[PET-OMat-S (machine-learned potential)] VIn15 in Immm, close dopant pair (remark: doubtful: the cells may differ in a second way, such as a distortion that only some of them made, so their differences needn't come from the stated change): energy change ΔE on forming the pair from isolated defects = -0.229 eV
[PET-OMat-S (machine-learned potential)] Cs6Pt3CP5 in P1, close dopant pair: energy change ΔE on forming the pair from isolated defects = -1.973 eV
[r²SCAN+D3(BJ)-ATM] Al25Te2P27 in Cm, close dopant pair (remark: doubtful): energy change ΔE on forming the pair from isolated defects = -0.944 eV
[DFT-PBEsol] Ga3Al10Zn2P6As9 in Cm, pair in the far arrangement (remark: doubtful): energy change ΔE on forming the pair from isolated defects = 0.026 eV
[WC] Al4GaB7P12 in Cm, close dopant pair (remark: doubtful: it includes the strain energy of another functional's geometry): energy change ΔE on forming the pair from isolated defects = -0.509 eV
[PET-OMat-S (machine-learned potential)] Fe4MnSi7 in C2/m, pair in the far arrangement: energy change ΔE on forming the pair from isolated defects = -0.150 eV
[HISS] La6Pd12PtZn4 in Amm2, close dopant pair (remark: doubtful: it includes the strain energy of another functional's geometry): energy change ΔE on forming the pair from isolated defects = 0.546 eV
[DFT-HSE06] Zr5TaCoGa2 in Cm, close pair (remark: doubtful: it includes the strain energy of another functional's geometry): energy change ΔE on forming the pair from isolated defects = 0.285 eV
[optB88-vdW] LaMo11Ir4 in Immm, close dopant pair (remark: doubtful: it includes the strain energy of another functional's geometry): energy change ΔE on forming the pair from isolated defects = -0.713 eV
[WC] BaSr5TiO8 in P4/mmm, middle pair (remark: doubtful: it includes the strain energy of another functional's geometry): energy change ΔE on forming the pair from isolated defects = 0.001 eV
[DFT-HSE06] Pd7PtGe4Si4 in Cm, close pair (remark: doubtful: it includes the strain energy of another functional's geometry): energy change ΔE on forming the pair from isolated defects = -0.068 eV
[MACE-MPA-0 (machine-learned potential)] Au9Cu8Ag in C2/m, pair arrangement: intermediate: energy change ΔE on forming the pair from isolated defects = -0.058 eV
[PET-OMat-S (machine-learned potential)] Na7PbLi8S8 in Cm, pair arrangement: intermediate: energy change ΔE on forming the pair from isolated defects = 0.366 eV
[GFN1-xTB (tight binding)] Zr2Rh25 in R-3m, pair in the far arrangement: energy change ΔE on forming the pair from isolated defects = -0.181 eV
[rev-vdW-DF2] Pt3Cu16Au2Zn3 in P1, close dopant pair (remark: doubtful: it includes the strain energy of another functional's geometry): energy change ΔE on forming the pair from isolated defects = 0.043 eV
[DFT (LDA)] In8P2SnAs5 in P2, close dopant pair (remark: doubtful: it includes the strain energy of another functional's geometry): energy change ΔE on forming the pair from isolated defects = -0.277 eV